DFT results

[HSE06 on r²SCAN geometries] P63mc 4H-SiC with 1.56% substitution of C by Tl (7.6×10²⁰ cm⁻³), dopants: neutral and periodic, site: hexagonal, neighbors: 4 Si, lattice: undoped r2SCAN, site symmetry: 3m, SOC: off (remark: not checked against measurements; another form is close in energy, and other methods may prefer it): calculated mean energy of the lowest minority-spin Tl p level in the gap (above the valence band edge) = 1.42 eV, calculated bottom of the lowest minority-spin Tl p level in the gap (above the valence band edge) = 1.39 eV, calculated top of the lowest minority-spin Tl p level in the gap (above the valence band edge) = 1.43 eV, filling of the lowest minority-spin Tl p level in the gap = 100 %, share on Tl of the lowest minority-spin Tl p level in the gap = 31 %